Calculated properties

With r²SCAN on r²SCAN+rVV10 geometries, we obtain for a surface Al atom (bonded to 5 O, and to O of the adsorbate; 0.2 Å below the adsorbate-free surface's top heavy atom) beside intact adsorbed EtOH on bare α-Al2O3(1-102) (coverage 0.82 per nm²) a Bader effective charge of aluminum in the ground state of 2.51 e and a Bader charge of Al with the core hole (hole charge included) of 2.96 e.